We ran r2SCAN+rVV10 on Ba2RhCuSb2 (P-6m2, No. 187) and found that its Ba 5p orbital occupancy per atom is 6.0, its mean energy of the filled barium 5p states measured from the Fermi level is -13.51 eV, its Rh 4d orbital occupancy per atom is 8.6, its mean energy of the filled rhodium 4d states measured from the Fermi level is -1.83 eV, its Cu 3d orbital occupancy per atom is 9.8 and its mean energy of the filled copper 3d states measured from the Fermi level is -2.76 eV.